First-principles data

Task: estimate the PBEsol result for Ta2S5 (space group No. 12).
Answer: atomic volume 25.0 A^3/atom

Q: What does LDA give for Sn2Mo2SSe7 (space group P3m1) (-0.8% biaxial strain in the (11-20) plane)?
A: The D(E) averaged from about 0.4 eV below to about 0.4 eV above EF is 0.387 states/eV per atom.